1. Cu₁₂Pt₃Rh [P4/mmm, no. 123]: DFT-LDA DOS near EF (about ±0.4 eV) 0.608 states/eV per atom
2. TaNbAl2 [P4/mmm], neutral Nb vacancy, 32-atom cell: DFT (PBEsol) DOS near EF (about ±0.4 eV) 0.498 states/eV per atom
3. Pt2Ni6Ge3Si5 [Pm], neutral Ni vacancy (site 5 of 6), 32-atom cell: r2SCAN meta-GGA DOS near EF (about ±0.4 eV) 0.300 states/eV per atom
4. Ga₄Mn [R3̄m, no. 166], Pd substituting for Mn (Pd(Mn)), sublattice concentration 1/6: HSE06 hybrid DFT DOS near EF (about ±0.4 eV) 0.279 states/eV per atom, spin polarization P close to the Fermi level 22.71 %, total spin magnetic moment of the cell 2.049 μ_B, highest spin moment of any atom 2.813 μ_B